{"compound": "CaCdMg2SeTe3", "space_group": "Immm", "method": "r2SCANh", "remark": "doubtful: the cell and its end members may not have kept one structure", "energy of mixing from CaMg2CdSe4 and CaMg2CdTe4 in the I4/mmm structure [meV/atom]": 10.56}